Calculated properties

oxidation of GeH3-H at the Ge-H bond by aqueous H2O2 in the presence of HF, 3 extra waters included explicitly, relative to the preassociated etchant at 1 M, single-step oxidation path | DLPNO-CCSD(T)/CBS//B3LYP-D4 plus ωB97M-V/SMD solvation (remark: this method missed its lab check) | Gibbs energy of the reactant complex relative to the separated reactants (25 °C) 24.9 kJ/mol | Gibbs energy of the transition state relative to the separated reactants (Ge-O forms, H-O forms, Ge-H breaks and O-O breaks, 25 °C) 135.6 kJ/mol | Gibbs energy of the product complex relative to the separated reactants (25 °C) -352.8 kJ/mol
GaSb (F-43m, #216), uniaxial tension along [100] superimposed on a constant hydrostatic pressure of 4 GPa, other stress components relaxed, stress and strain relative to the hydrostatic state | r2SCAN | stiffness of the softest long-wavelength acoustic wave (at 25% tensile strain) 0.5 GPa
ZrO2 in the antipolar orthorhombic phase, space group Pbca (No. 61), epitaxially strained to the (011) plane of the polar phase at +2% biaxial strain, in its own lowest-energy orientation | r2SCAN (remark: not checked against measurements) | shortest edge of the pseudocubic cell 5.046 Å | middle edge of the pseudocubic cell 5.117 Å | longest edge of the pseudocubic cell 5.392 Å
uncovered (111) face of rhodium, Co atom (in C5H5Co; bonded to 5 C, and to 3 Rh of the surface) of the adsorbed product of the step Co(C5H5)(CO)* → Co(C5H5)* + CO* (earlier: CoCp(CO)2 dissociates at its bond to CO), θ = 1.01 nm⁻² | r2SCAN ΔSCF on r2SCAN+rVV10 geometries (remark: its lab check passed, but had no case like this; may be in another magnetic state; its calibration, in a metal, may not carry over; the product may have lower forms; less sure for a transition metal in a compound) | core-level Co 2p3/2 binding energy (from the Fermi level, calibrated to one measured line) 778.30 eV
Sn on Si's site near the interface of SiO2 on Si0.75Ge0.25(001) strained to Si, 1.1 Å into the amorphous SiO2 from interface 1, at a site bonded to 4 O | HISS (remark: one site in one model; the same calculation in HSE06 missed its lab check) | effective correlation energy U (charge -1) -1.15 eV
bare Ru(0001), band of the umbrella of CH3 bonded to Al (one mode per cell) at the reacting site after the step AlMe2(OiPr) → AlMe(OiPr)* + Me*, 1.0 nm² cell | rev-vdW-DF2 (remark: not checked against measurements; the product may have lower forms) | infrared intensity (per cell, field normal to the surface) 3.1 km/mol
amorphous In-Ga-Zn oxide (In:Ga:Zn = 5:1:6), O atom (bonded to 2 In and 2 Zn; 3.67 Å from the defect) at interstitial H (charge -1; as a hydroxyl; nearest metals Zn at 2.3 Å, Zn at 2.4 Å, Zn at 2.5 Å, In at 2.9 Å and Zn at 2.9 Å) | LAK on r2SCAN geometries (remark: such values missed their lab check; a learned potential made the glass; it may ionize in a larger cell; metals trap two of the electrons, and in HSE06 such forms are almost never as stable as charge +1; includes a lasting rearrangement of the glass) | quadrupole coupling C_Q of ¹⁷O -1.49 MHz
(NH2 + H)/AlN(10-10) at a coverage of one NH2 on each surface Al and one H on each surface N, reaction N-AlEt2* + NH2 → N-AlEt(CH2CH2)* + NH3 (hydrogen abstraction by a radical; following N-H* + AlEt3 → N-AlEt2* + C2H6; the grafted Al is bonded to one N and one NH2 of the surface), in-plane supercell area of 0.93 nm² | transition-state theory on HSE06-D3(BJ)//r2SCAN+rVV10 (remark: not checked against measurements) | log10 of the rate of crossing the barrier in s⁻¹ (from the gas at 1 Torr, per free site, 100 °C) 3.8 | log10 of the rate of crossing the barrier in s⁻¹ (from the gas at 1 Torr, per free site, 200 °C) 3.7 | log10 of the rate of crossing the barrier in s⁻¹ (from the gas at 1 Torr, per free site, 300 °C) 3.7 | log10 of the rate of crossing the barrier in s⁻¹ (from the gas at 1 Torr, per free site, 400 °C) 3.7 | log10 of the rate constant of crossing the barrier in s⁻¹ (from the adsorbed state, 100 °C) 9.6 | log10 of the rate constant of crossing the barrier in s⁻¹ (from the adsorbed state, 200 °C) 10.4
MgO (Fm-3m), Li on Mg's site, charge +1, spin 1, about Cs symmetry, nucleus: Li with 6 O at 1.96 to 2.31 Å, part of the defect, 2.31 Å from the atom with the most spin | HSE06 (remark: HSE06, which gave the structure, may spread the hole too far) | isotropic ⁷Li hyperfine coupling a -6.41 MHz | axial ⁷Li hyperfine coupling b (A∥ = a + 2b) 0.57 MHz | quadrupole coupling eQVzz/h of ⁷Li -0.08 MHz | net spin on the atom (in its Voronoi cell) -0.007 electrons | net s spin on the atom (in its PAW sphere) -0.002 electrons | net p spin on the atom (in its PAW sphere) -0.002 electrons
CH3/Ir(211) (methylcyclopentadienyl precoverage 1.6 nm⁻²), in-plane cell area 1.82 nm² | r2SCAN+rVV10//rev-vdW-DF2 (remark: the same calculation in rev-vdW-DF2 missed its lab check on clean surfaces; the clean surface's cell may differ in width) | change in adsorption energy from the clean surface (positive if weaker) 0.11 eV
gaseous SnCl2(PMe3), name: dichloro(trimethylphosphine)tin | G0W0@ωB97X-D3(BJ)//ωB97X-D3(BJ) (remark: not checked against measurements) | binding energy of occupied level 14 (counted from the highest, with levels of like energy grouped) 18.8 eV | binding energy of occupied level 15 (counted from the highest, with levels of like energy grouped) 23.3 eV | binding energy of occupied level 16 (counted from the highest, with levels of like energy grouped) 23.4 eV | binding energy of occupied level 17 (counted from the highest, with levels of like energy grouped) 25.3 eV
amorphous In-Ga oxide (In:Ga = 1:2), O atom (neighbours Ga at 1.83 Å (which has 4 O), In at 2.12 Å (5 O), In at 2.26 Å (6 O)), defect-free, quenched sample 5, 1 eV broadening, energy scale calibrated to ZnO's measured peak | r2SCAN with a full core hole (remark: such values missed their lab check; a learned potential made the glass) | onset of the O K-edge absorption (where the cross-section reaches 0.25 Mb) 532.04 eV | centroid of the O K-edge absorption (over 528 to 548 eV) 538.01 eV | peak energy of the O K-edge absorption (the only peak) 533.8 eV
molybdenite (MoS2) (P63/mmc, #194), pair made of Ti at the Mo position and H at an interstitial site, 2H polytype, at the measured lattice, charge -1, atom: S with 1 Ti at 2.39 Å and 2 Mo at 2.41 Å, 2.4 Å from the defect | HSE06 ΔSCF on r2SCAN geometries (remark: such values missed their lab check, which had only other elements) | core-level S 2p binding-energy shift (relative to the perfect crystal) -0.97 eV
amorphous In-Zn oxide (In:Zn = 1:5), O atom (bonded to 4 Zn; 3.07 Å from the defect) at interstitial H (charge +1; as a hydroxyl; nearest metals Zn at 2.4 Å, Zn at 2.6 Å, Zn at 2.6 Å, Zn at 2.8 Å and Zn at 2.9 Å) | HSE06 on r2SCAN geometries (remark: such values missed their lab check; a learned potential made the glass; includes a lasting rearrangement of the glass) | quadrupole coupling C_Q of ¹⁷O -1.67 MHz
amorphous In-Ga-Zn oxide (In:Ga:Zn = 1:4:1), Zn atom (bonded to 4 O; to 5 O without the defect; 3.80 Å from the defect) at an O vacancy with one H 2.6 Å away (charge -1; as H on metal; the missing O was bonded to 1 In and 2 Ga; the metals nearest to the vacant site are Ga at 1.4 Å, In at 1.9 Å, Ga at 2.1 Å, Zn at 3.1 Å and Ga at 3.4 Å) | HSE06 on r2SCAN geometries (remark: such values missed their lab check; a learned potential made the glass; metals trap two of the electrons, and in HSE06 such forms are almost never as stable as charge +1) | quadrupole coupling C_Q of ⁶⁷Zn -18.3 MHz
ordered AlSb0.5As0.5 (P-4m2, #115), Ca at the Al position, chemically ordered alloy | HSE06 (remark: a lower state may be missing; a charge may not be stable; a further charge may be stable; not checked against measurements) | highest stable charge 1 e